Simulation summary

When the point defect $\mathrm{Mn_{Al}}$ in cubic OsAl in Pm$\bar{3}$m is calculated with r2SCAN meta-GGA, the Mn Bader charge is 0.83 e, the local magnetic moment on Mn is 2.69 Bohr magnetons, the defect relaxation volume is -0.7 Å^3, the nearest Mn–Os separation is 2.58 angstrom and the nearest Mn–Al separation is 3.00 angstrom.
When vacancy-mediated manganese diffusion in cubic ScAl in Pm$\bar{3}$m (replacing aluminum, with an aluminum-site vacancy as its partner) is calculated with r2SCAN meta-GGA, the Bader atomic charge of manganese in the transition-state configuration is -1.10 e, the magnetic moment of Mn at the transition state is 3.66 Bohr magnetons, the V$_{rel}$ (saddle point) is 9.5 Å^3, the closest Mn-Sc contact in the saddle-point configuration is 2.80 angstrom and the closest Mn-Al contact in the saddle-point configuration is 3.05 angstrom.